| formula | symmetry | system | method | remark | result |
|---|---|---|---|---|---|
| Pd3Ca2Sb4 | I4/mmm, #139 | - | r2SCAN | - | magnetic moment 0.00 Bohr magnetons per atom |
| ZnPdZr | Pnma, #62 | - | r2SCAN | - | magnetic moment 0.00 Bohr magnetons per atom |
| Tm2ScAs2 | P4/mbm | - | PBE | 4f levels left out | calculated energy gap 0.00 eV |
| CsGaO2 | Immm | - | r2SCAN | - | magnetic moment 0.00 Bohr magnetons per atom |
| Mn4KAsTe3 | Amm2, #38 | - | HSE06 | - | calculated smallest valence-to-conduction band separation at the same k-point 2.05 eV |
| MoWO6 | Pc, #7 | nonmagnetic calculation | r2SCAN | - | calculated smallest valence-to-conduction band separation at the same k-point 2.41 eV |
| SrSi6N8 | Imm2, #44 | - | PBE | - | magnetic moment 0.00 Bohr magnetons per atom |
| Ti2CN | P4/mmm, #123 | - | r2SCAN | - | B_0 282 GPa |
| GaFeZn4O7 | P3m1, #156 | - | r2SCAN+U | - | density 5.65 g cm⁻³; energy relative to competing phases 64 meV/atom |
| CuFe3Cr2S8 | Imm2 | - | r2SCAN | - | ΔH_f -0.70 eV atom⁻¹ |
| CoCsF4 | Pmma, #51 | - | r2SCAN+U | - | density 4.56 g cm⁻³ |
| Ir3OsSr2 | P63/mmc, #194 | - | r2SCAN | the magnetic order is undecided | magnetic moment 0.00 Bohr magnetons per atom |